With DFT-PBEsol, we obtain for a (110)-oriented surface of intermetallic SrAgBi [F-43m] (12.5 Å thick) an E_vac − E_CBM of 3.5 eV. Calculations on an As_Se^{×} center in La4As3Se [P2/c] (32-site supercell, all Δμ = 0 relative to the elemental phases) with PET-OMat-S (machine-learned potential) yield a formation energy of 1.1 eV. With DFT-r2SCAN, we obtain for intermetallic CoSn2 [I4/mcm] a cell length a of 6.311 angstrom and a c-axis lattice parameter of 5.427 angstrom. Experimentally, it has a = 6.361, c = 5.45 Å (tetragonal). Calculations on a (001)-oriented surface of hafnium vanadium oxide (HfVO4) [P21/c] (4.9 Å thick) with DFT-r2SCAN yield a net magnetization of 0.2 μB per atom. Calculations on Na5H4F [C2/m] with DFT-PBEsol yield a bulk modulus K of 28 GPa. Calculations on the (11-20) surface of ZrNb3C3 [R3m] (4.7 Å film) with MACE-MPA-0 (machine-learned potential) yield a surface energy σ of 2.6 J/m2. Calculations on RbCaF3 [P4/mbm] with HISS+SOC yield a calculated largest energy gap near the Fermi level of 9.880 eV and a calculated gap between the highest occupied and lowest unoccupied levels of 9.880 eV. When RbCaF3 (Pm-3m) is measured, the band gap is 10.9 eV. Calculations on intermetallic Zr6FeZn [C2/m] with DFT-r2SCAN yield a near-Fermi-level density of states (DOS, window half-width ≈ 0.4 eV) of 0.974 states/eV per atom, a spin polarization near the Fermi level of -6.60 % and a maximum site-projected spin moment of 2.052 Bohr magnetons. With HISS, we obtain for the (101) surface of Ba3In2O4S2 [I4/mmm] (8.4 Å film) a calculated minimum vertical band gap of 2.099 eV. Calculations on a Sb_Sn center (site 2 of 2) in tin germanide (SnGe5) [P1] (on 1 of 6 sublattice sites) with DFT-r2SCAN yield a substitutional energy of 0.6 eV. Calculations on a Rh_Co^{×} center (next to 6 Co, 4 Pt and 2 Rh) in intermetallic RhCo5Pt2 [I4/mmm] (simulation box of 32 atoms) with DFT-r2SCAN yield an average outward breathing displacement of the defect's nearest neighbours of 0.026 angstrom and a maximum host-atom displacement Δr_max of 0.049 angstrom. Calculations on a (11-20)-oriented surface of silver chloride (AgCl) [R3m] (4.2 Å thick) with DFT-PBEsol yield an IP of 5.9 eV. Experiment gives AgCl (Fm-3m) an ionisation energy of 7.55 eV (UPS). With PET-OMat-S (machine-learned potential), we obtain for a (10-10)-oriented surface of intermetallic Pd4Cu3Ga2 [P-3m1] (3.6 Å thick) a surface energy σ of 1.4 J/m2. Calculations on 1T'-TaTe2 [C2/m] with optB88-vdW yield a near-Fermi-level density of states (DOS, window half-width ≈ 0.4 eV) of 0.397 states/eV per atom. Calculations on intermetallic CsRbPb2Bi2 [Imm2] with DFT-PBEsol yield a lowest Γ-point phonon frequency excluding acoustic modes (imaginary reported as negative) of 30.74 cm⁻¹. Calculations on a (100)-oriented surface of intermetallic BaMg2AuAg [I4mm] (6.7 Å thick) with r2SCAN+SOC yield a near-Fermi-level density of states (DOS, window half-width ≈ 0.2 eV) of 0.452 states/eV per atom. Calculations on Pt substituting for Ru (next to 4 Al and 4 Ti) in Ti3Ru4Al [Pmmm] (1 in 16) with PET-OMat-S (machine-learned potential) yield a substitutional energy of -0.8 eV. Calculations on a (110)-oriented surface of intermetallic La5YAg4 [P4/mmm] (10.6 Å thick) with r2SCAN+rVV10+SOC yield a near-Fermi-level density of states (DOS, window half-width ≈ 0.2 eV) of 1.155 states/eV per atom. With EV93, we obtain for a (11-20)-oriented surface of Zn4BeS3Te2 [R3m] (3.9 Å thick) a calculated minimum vertical band gap of 2.995 eV. Calculations on a V_Se^{×} center (3-fold site) in a sheet of Al2Mg2S2Se3 (simulation box of 36 atoms) with DFT-r2SCAN yield a separation of the outermost nuclei along the surface normal of 12.31 angstrom, an average outward breathing displacement of the defect's nearest neighbours of -0.105 angstrom and a maximum host-atom displacement Δr_max of 0.118 angstrom. Calculations on Cr substituting for Pt in Bi2Pt2O7 [Fd-3m] (1 in 8) with DFT-HSE06 (remark: doubtful: the moment doesn't fit the electron count, so bands are partly filled on this k-mesh) yield a calculated largest energy gap near the Fermi level of 1.757 eV, a calculated gap between the highest occupied and lowest unoccupied levels of 0.000 eV, a total magnetization of the cell of 2.248 Bohr magnetons and a maximum site-projected spin moment of 2.704 Bohr magnetons. With DFT-r2SCAN, we obtain for the (0001) surface of SnGe [P63/mmc] (14.1 Å film, hydrogen-capped) an IP of 4.5 eV. With DFT-PBEsol, we obtain for mercury nitride (HgN2) [C2/m] (remark: doubtful) a c-axis lattice parameter of 7.837 angstrom. Calculations on a (110)-oriented surface of intermetallic Mg3Pd2In [P4/mmm] (8.7 Å thick) with vdW-DF3-opt1 yield a near-Fermi-level density of states (DOS, window half-width ≈ 0.2 eV) of 0.493 states/eV per atom.